We ran r2SCAN on a Ni-for-Pt substitution (NiPt) (site 1 of 5) in tetragonal WPt14Pd (P4/mmm) (1/28 substitution) and found that its lattice constant a is 5.568 Å, its lattice constant c is 7.811 Å, its mean distance from the doped site to its 12 nearest neighbours is 2.752 Å and its change in volume per atom is -0.698 %. We ran HSE06 on CaTi2WO8 (C2/m) and found that its lattice constant a is 7.245 Å, its lattice constant b is 6.300 Å, its lattice constant c is 6.524 Å, its density is 5.031 g/cm³, its mean distance to the nearest neighbour is 1.886 Å and its β of the conventional cell is 97.06 °. When W substituting for Hf (8-fold site) in Hf5In3 (P63/mcm) (1 in 20) is calculated with r2SCAN, the lattice constant a is 8.378 Å, the lattice constant c is 5.737 Å, the mean distance from the doped site to its 8 nearest neighbours is 2.866 Å and the change in volume per atom is -1.364 %. We ran r2SCAN on Al5As4Sb (Imm2) and found that its lattice constant a is 4.084 Å, its lattice constant b is 20.44 Å, its lattice constant c is 5.770 Å, its density is 3.835 g/cm³, its mean distance to the nearest neighbour is 2.478 Å and its mean distance from As to its 4 nearest neighbours is 2.472 Å. When a Bi-for-Cu substitution (BiCu) in stannite-type CZTS (1/10 substitution) is calculated with r2SCAN, the lattice constant a is 5.495 Å, the lattice constant c is 11.00 Å, the mean distance from the doped site to its 4 nearest neighbours is 2.700 Å and the change in volume per atom is 4.792 %. We ran PBEsol on a (0001) thin film of TaRu3 (slab thickness of about 9 Å) and found that its lattice constant a is 5.491 Å, its mean distance to the nearest neighbour is 2.575 Å and its height between the outermost atoms is 6.455 Å. When a Zr-for-Hf substitution (ZrHf) in orthorhombic HfPd2Cu (Pmmn) (1/8 substitution) is calculated with r2SCAN, the lattice constant a is 4.571 Å, the lattice constant b is 5.556 Å, the lattice constant c is 4.828 Å, the mean distance from the doped site to its 12 nearest neighbours is 2.805 Å and the change in volume per atom is 0.202 %. We ran HSE06 on tetragonal Pb5MgSe3S3 (P4/mmm) and found that its lattice constant a is 4.243 Å, its lattice constant c is 17.95 Å, its density is 7.159 g/cm³, its mean distance to the nearest neighbour is 2.851 Å and its mean distance from S to its nearest neighbour is 2.729 Å. When HfIrCoAl (F-43m) is calculated with PBEsol, the lattice constant a is 6.148 Å, the density is 13.05 g/cm³, the mean distance to the nearest neighbour is 2.662 Å and the shortest distance between two atoms is 2.662 Å. When rhombohedral MnFe4Co2 (R3m) is calculated with r2SCAN, the lattice constant a is 2.574 Å and the lattice constant c is 43.98 Å. We ran r2SCAN on orthorhombic Ba8Pt5 (Amm2) and found that its lattice constant a is 4.496 Å, its lattice constant b is 23.11 Å and its lattice constant c is 8.778 Å. We ran r2SCAN on orthorhombic Pb3SnSSe3 (Pmm2) and found that its lattice constant a is 4.291 Å, its lattice constant b is 6.110 Å and its lattice constant c is 8.723 Å. When a Ca-for-Sn substitution (CaSn) in cubic Ta3Sn (Pm-3n) (1/8 substitution) is calculated with r2SCAN, the lattice constant a is 5.309 Å, the mean distance from the doped site to its 12 nearest neighbours is 3.029 Å and the change in volume per atom is 0.914 %. We ran r2SCAN on a Cu-for-Cd substitution (CuCd) (site 3 of 5) in monoclinic MgCd5S4Te2 (Cm) (1/15 substitution) and found that its lattice constant a is 15.89 Å, its lattice constant b is 4.206 Å, its lattice constant c is 10.21 Å, its mean distance from the doped site to its 4 nearest neighbours is 2.451 Å and its change in volume per atom is -1.948 %. We ran r2SCAN on tetragonal CaPdAuAg (I-4m2) and found that its lattice constant a is 4.235 Å, its lattice constant c is 8.349 Å, its density is 10.01 g/cm³, its mean distance to the nearest neighbour is 2.973 Å and its shortest distance between two atoms is 2.973 Å. We ran r2SCAN on S substituting for Se in Mg3HgSe4 (P-43m) (1 in 16) and found that its lattice constant a is 5.985 Å, its mean distance from the doped site to its 4 nearest neighbours is 2.502 Å and its change in volume per atom is -0.882 %.